Computed values

[HSE06 on r²SCAN geometries] InGaZnO4 (amorphous, quench rate = 270 K/ps), O atom (bonded to 4 In; 3.77 Å from the defect) at interstitial H (charge -1; as H on metal; nearest metals In at 1.8 Å, In at 1.9 Å, In at 2.6 Å, Zn at 3.2 Å and In at 3.6 Å) (remark: such values missed their lab check; a learned potential made the glass; usually not the lowest form at this charge): quadrupole coupling C_Q of ¹⁷O = -1.31 MHz